| Compound | Space group | Case | Theory | Remark | Result |
|---|---|---|---|---|---|
| AlLuPd | #62 | +3% [001] uniaxial strain | BEEF-vdW | - | average DOS within approximately ±0.4 eV of the Fermi level 0.473 states/eV per atom |
| FeMnSi$_2$Y | #22 | external pressure of 6 GPa | SOGGA | - | average DOS within approximately ±0.4 eV of the Fermi level 0.734 states/eV per atom; spin polarization near the Fermi level -34.43 %; maximum spin magnetic moment on a single atom 1.857 μ_B |
| SSe$_3$TaW | #164 | external pressure of 4 GPa | r2SCAN+D3(BJ)-ATM+SOC | - | average DOS within approximately ±0.4 eV of the Fermi level 0.309 states/eV per atom |
| Ge$_2$S$_3$Se | #26 | - | DFT (PBEsol) | - | average DOS within approximately ±0.4 eV of the Fermi level 0.114 states/eV per atom |
| Pt$_3$Se$_7$TeTi | #156 | external pressure of 1 GPa | rev-vdW-DF2 | - | average DOS within approximately ±0.4 eV of the Fermi level 0.425 states/eV per atom |
| Fe$_2$Nb$_3$W | #123 | spin-unpolarized | vdW-DF-cx | - | average DOS within approximately ±0.4 eV of the Fermi level 1.085 states/eV per atom |
| Co$_2$S$_2$SeSn | #12 | - | r2SCAN+rVV10 | - | average DOS within approximately ±0.4 eV of the Fermi level 0.465 states/eV per atom |
| FePb$_4$ | #124 | - | DFT (PBEsol) | doubtful | average DOS within approximately ±0.4 eV of the Fermi level 0.675 states/eV per atom |
| In$_2$S$_4$Sc | #74 | - | DFT (LDA) | - | average DOS within approximately ±0.4 eV of the Fermi level 0.399 states/eV per atom |
| IrCo2Ni2Si10 | R3m | - | revTPSS | - | average DOS within approximately ±0.4 eV of the Fermi level 0.220 states/eV per atom |
| MoNbReSe$_8$W | #25 | - | vdW-DF | - | average DOS within approximately ±0.4 eV of the Fermi level 0.523 states/eV per atom |
| C$_{18}$H$_{12}$CuS$_{12}$ | #2 | +1.5% equibiaxial strain in (010) | r2SCAN+D3(BJ) | - | average DOS within approximately ±0.4 eV of the Fermi level 0.135 states/eV per atom; E$_{strained}$ − E$_{unstrained}$ 0.597 meV atom⁻¹; average in-plane stress (tensile positive) 0.520 GPa |
| Al$_4$As$_3$Ga$_2$N$_3$ | #156 | - | hybrid DFT (HSE06) | - | average DOS within approximately ±0.4 eV of the Fermi level 0.058 states/eV per atom |
| CS$_2$Sc$_4$Se | #2 | - | BEEF-vdW | - | average DOS within approximately ±0.4 eV of the Fermi level 0.347 states/eV per atom |
| trigonal ZrNb2ReS8 | P3m1, #156 | - | GFN1-xTB (tight binding) | doubtful: it relaxed to a cell whose proportions differ from the given one's by over 8% | average DOS within approximately ±0.4 eV of the Fermi level 0.834 states/eV per atom |
| AuBa$_6$Ni | #163 | shear strain of +1.5% between the [1$\bar{1}$00] and [0001] directions | hybrid DFT (HSE06) | - | average DOS within approximately ±0.4 eV of the Fermi level 0.762 states/eV per atom; E$_{strained}$ − E$_{unstrained}$ 0.263 meV atom⁻¹; shearing stress 0.109 GPa |
| Al$_7$Co$_3$Ni$_2$Pt$_2$ | #10 | shear strain of +4.5% between the [010] and [100] directions | DFT (r2SCAN) | - | average DOS within approximately ±0.4 eV of the Fermi level 0.288 states/eV per atom; spin polarization near the Fermi level 2.12 %; maximum spin magnetic moment on a single atom 1.172 μ_B |
| IrCo2Ni8 | C2/m | - | DFT (r2SCAN) | - | average DOS within approximately ±0.4 eV of the Fermi level 1.014 states/eV per atom; spin polarization near the Fermi level -65.44 %; maximum spin magnetic moment on a single atom 1.968 μ_B |
| Ga$_6$Hf$_{10}$N | #162 | - | DFT (PBEsol) | - | average DOS within approximately ±0.4 eV of the Fermi level 0.677 states/eV per atom |
| AlCo$_2$Si | #225 | moments aligned ferromagnetically | hybrid DFT (HSE06) | - | average DOS within approximately ±0.4 eV of the Fermi level 0.199 states/eV per atom; spin polarization near the Fermi level 26.21 %; Voigt–Reuss–Hill shear modulus 113.5 GPa; polycrystalline Young's modulus (Hill) 289.2 GPa; single-crystal elastic constant C11 344.3 GPa; single-crystal elastic constant C12 147.7 GPa |
| CuSSeTl | #81 | - | SCAN+rVV10 | - | average DOS within approximately ±0.4 eV of the Fermi level 0.172 states/eV per atom |
| Nb$_2$TaW$_5$ | #38 | - | DFT (PBEsol) | - | average DOS within approximately ±0.4 eV of the Fermi level 0.515 states/eV per atom; total-energy difference E − E(ordered I4/mmm) -2.924 meV atom⁻¹ |
| C$_{10}$H$_4$Bi$_2$S$_2$ | #14 | - | r2SCAN+D3(BJ)+SOC | - | average DOS within approximately ±0.4 eV of the Fermi level 0.091 states/eV per atom |
| CoSiTi | #62 | -2.4% equibiaxial strain in (001) | DFT (PBEsol) | - | average DOS within approximately ±0.4 eV of the Fermi level 0.771 states/eV per atom; E$_{strained}$ − E$_{unstrained}$ 15.75 meV atom⁻¹; average in-plane stress (tensile positive) -8.300 GPa |